Simulation summary

HfZr2Co3 [#164], Mn_Zr (site 1 of 3), site fraction 1/12 by TM -> N(E) within ~0.4 eV of E_F 0.618 states/eV per atom, spin polarization around the Fermi energy 53.50 %, total magnetization of the cell 20.79 Bohr magnetons, largest single-site spin moment (m_max) 3.632 Bohr magnetons
Y3RhGe3 [#2], Ge_Rh[0], 28-atom simulation cell by r²SCAN+rVV10+SOC -> N(E) within ~0.4 eV of E_F 0.500 states/eV per atom
Nb2Mo2S3Se5 [Cm] by HSE06+D3(BJ) -> N(E) within ~0.4 eV of E_F 0.202 states/eV per atom
TaSnSe2 [#194] by r²SCAN+rVV10 (remark: doubtful) -> N(E) within ~0.4 eV of E_F 0.383 states/eV per atom
Hf3Te2 [#139], Zn_Hf (10-fold site), site fraction 1/15 by r²SCAN+D3(BJ) -> N(E) within ~0.4 eV of E_F 0.484 states/eV per atom
HfIrGe [#186], Hf_Ge[0], 36-atom simulation cell by hybrid DFT (HSE06) -> N(E) within ~0.4 eV of E_F 0.393 states/eV per atom
SrCo4RhP2 [Immm] by DFT (PBEsol) -> N(E) within ~0.4 eV of E_F 1.105 states/eV per atom, isotropic shear modulus μ (Hill approximation) 85.32 GPa, Hill-averaged Young's modulus 216.2 GPa, frequency of the highest optical mode at Γ in the computed cell 417.0 cm-1, mixing energy relative to SrRh5P2 and SrCo5P2 in the Immm structure -0.241 meV per atom, Poisson's ratio from the Hill-averaged bulk and shear moduli 0.267
Ca4Al3Si [Pmm2], neutral Ca vacancy (next to 3 Al and 4 Si), 32-atom cell by DFT (PBEsol) -> N(E) within ~0.4 eV of E_F 0.626 states/eV per atom
AlB2-type MgB2 [P6/mmm], Zr substituting for Mg, 1 in 24 by AM05 -> N(E) within ~0.4 eV of E_F 0.217 states/eV per atom
Hf3ZrTi2N6 [P4/mmm], neutral Zr-on-Ti antisite, 48-atom cell by r²SCAN+SOC -> N(E) within ~0.4 eV of E_F 0.373 states/eV per atom
hexagonal tungsten monocarbide [#187], Mg_W, doped with 2.78% magnesium by DFT-LDA -> N(E) within ~0.4 eV of E_F 0.232 states/eV per atom
YTa2Ni9 [#166], V_Ta[0], 36-atom simulation cell by optB86b-vdW -> N(E) within ~0.4 eV of E_F 1.079 states/eV per atom